Calculated properties

Within r2SCAN shifted to the HSE06 gap, ScZnKS₃ (Cmcm) is found to have a refractive index at 589 nm for light polarized along a of 2.43, a b-axis refractive index at 589 nm of 2.23 and a n_c(589 nm) of 2.41.
BiO₂ (bismuth tetroxide) (C2/c) was studied in r2SCAN shifted to the HSE06 gap, where its b-axis refractive index at 589 nm equals 2.53, its n at 589 nm along the indicatrix axis 42° from the crystallographic c axis equals 2.60 and its n(589 nm) at 24° from the a axis equals 2.69.
Within r2SCAN+U shifted to the HSE06 gap, FeMgF₄ (Cmmm) is found to have a refractive index at 589 nm for light polarized along a of 1.46, a b-axis refractive index at 589 nm of 1.46 and a n_c(589 nm) of 1.48.
C₁₂H₁₄O₅S (P1̄) was studied in r2SCAN+rVV10 shifted to the HSE06 gap, where its index of refraction at 34° to the b-axis for a wavelength of 589 nm equals 1.60, its n(589 nm) at 11° from the a axis equals 1.66 and its n at 589 nm along the indicatrix axis 34° from the crystallographic c axis equals 1.68.
BaLuCo4O7 (Pna21) was studied in r2SCAN+U shifted to the HSE06 gap, where its refractive index at 589 nm for light polarized along a equals 2.33, its b-axis refractive index at 589 nm equals 2.17 and its n_c(589 nm) equals 2.27.
NaKCsAs (P3̄m1) was studied in r2SCAN+rVV10 shifted to the HSE06 gap, where its n(E ⊥ c) at 589 nm equals 2.91 and its n_c(589 nm) equals 2.98.
Within r2SCAN+rVV10 shifted to the HSE06 gap, C16H6F10N2 (P-1) is found to have a n(589 nm) at 24° from the a axis of 1.49, a n at 589 nm along the indicatrix axis 31° from the crystallographic c axis of 1.79 and an index of refraction at 37° to the b-axis for a wavelength of 589 nm of 2.07.
Within r2SCAN shifted to the HSE06 gap, YPb₂RbF₈ (Pmmm) is found to have a refractive index at 589 nm for light polarized along a of 1.67, a b-axis refractive index at 589 nm of 1.67 and a n_c(589 nm) of 1.68.